| Formula | Space group | System | Theory | Remark | Theoretical max. energy gap near EF [eV] | Theoretical occupied-unoccupied gap [eV] |
|---|---|---|---|---|---|---|
| NbOsSb | F-43m | neutral Os interstitial, 24-atom cell | MS1 | doubtful: the moment doesn't fit the electron count, so bands are partly filled on this k-mesh | 0.251 | 0.000 |
| Rb2CdSnCl6 | R-3 | - | DFT (r2SCAN) | - | 2.449 | 2.449 |